Calculated properties

DFT (r2SCAN) gives ScHfFeCoSi2 (Pmn21, orthorhombic) a largest local moment of 1.42 μB, a magnetisation μ_0M of 0.00 T, an abs(P(E_F)) of 0.00 % and an energy gain of the FM state over the most stable alternative spin configuration of -51 meV per magnetic atom.

hybrid DFT (HSE06) gives SrUO4 (Pbcm) a theoretical band gap E_g of 4.04 eV.